Calculated properties

[r²SCAN+rVV10] Th3OsH4O4 (P4/mmm): formation enthalpy = -2.3 eV/atom
[r²SCAN+rVV10] La₄AsO₂ (P3̄, #147): formation enthalpy = -2.3 eV/atom
[r²SCAN+U+rVV10] AlNi₂BiO₆ (P2₁/c, #14): formation enthalpy = -1.6 eV/atom
[r2SCAN] Ni11Ir (P-3m1): formation enthalpy = 0.0 eV/atom
[r²SCAN+rVV10] BiVTa₂ (P4/nmm, #129): formation enthalpy = 0.1 eV/atom
[r2SCAN] FeCoBa₄N₄ (P4/mmm, #123): formation enthalpy = -0.5 eV/atom
[r2SCAN] Pd₃Co₅ (P4/mmm, #123): formation enthalpy = 0.0 eV/atom
[r²SCAN+rVV10] Hf₂PdO₆ (P321, #150): formation enthalpy = -2.7 eV/atom
[r²SCAN+rVV10] Ru₂P₂S (Cmc2₁, #36): formation enthalpy = -0.5 eV/atom
[HSE06] V₃TaBa₂O₃F₁₈ (R32, #155), spin polarization neglected: formation enthalpy = -3.2 eV/atom
[r²SCAN+rVV10] Ge₃C₃Sb₂ (P3, #143): formation enthalpy = 0.0 eV/atom
[r²SCAN+rVV10] CdK₄O₃ (Imm2, #44): formation enthalpy = -1.2 eV/atom
[r²SCAN+U] TiCoO₃F (Cc, #9): formation enthalpy = -2.4 eV/atom
[r²SCAN+rVV10] OsTi₂Te₄ (Cm, #8): formation enthalpy = -0.5 eV/atom
[r²SCAN+U] TiGaScO₅ (Pnma, #62), spin polarization neglected: formation enthalpy = -3.1 eV/atom
[r²SCAN+U] FeSc3O6 (Ia-3): formation enthalpy = -3.4 eV/atom
[r2SCAN] SnSr₃OSe₄ (I4cm, #108), spin polarization neglected: formation enthalpy = -1.9 eV/atom
[r2SCAN] In₂MgSrO₅ (P2₁/m, #11): formation enthalpy = -2.3 eV/atom
[r²SCAN+rVV10] NiSb2S4 (R-3m): formation enthalpy = -0.3 eV/atom
[r2SCAN] ZnGa2S4 (Imma): formation enthalpy = -0.7 eV/atom
[r2SCAN] Fe9Ni2Ir5 (P4/mmm): formation enthalpy = -0.1 eV/atom
[r2SCAN] Co12Pd4N3 (I4/mmm): formation enthalpy = 0.0 eV/atom
[r2SCAN] LiYFe2Zr2N6 (Cm): formation enthalpy = -1.1 eV/atom
[r2SCAN] FeTi₇C₆N₂ (Fm3̄m, #225): formation enthalpy = -1.0 eV/atom